Computed values

1. Y6Pt2C [P2_1/c, #14]: DFT-r2SCAN calculated band gap 0.0 eV
2. BaSr2OsO6(O2) [P2/m, #10]: DFT-HSE06 calculated band gap 1.2 eV
3. VP2O7 [Fdd2, #43]: DFT-HSE06 calculated band gap 4.2 eV
4. Ca5Co3Si4O16 [P-1, #2]: r2SCAN+U calculated band gap 3.5 eV
5. AgMn5Cl12 [C2/m, #12]: DFT-HSE06 calculated band gap 1.0 eV
6. CoTeSe2 [C2/m, #12]: DFT-r2SCAN calculated band gap 0.0 eV
7. Rb3TlIn2O6 [C2/m]: DFT-HSE06 calculated band gap 2.8 eV
8. ScAg2Ga [F-43m, #216]: DFT-r2SCAN calculated band gap 0.0 eV
9. LaCeBeN3 [P2_1/m, #11]: DFT-HSE06 calculated band gap 1.4 eV
10. AgZnTe2 [I-42d, #122]: r2SCAN+rVV10 calculated band gap 0.0 eV
11. C19H17NO2 [P-1, #2]: DFT-HSE06 calculated band gap 4.6 eV
12. In3Te [I4/mmm, #139]: r2SCAN+rVV10 calculated band gap 0.0 eV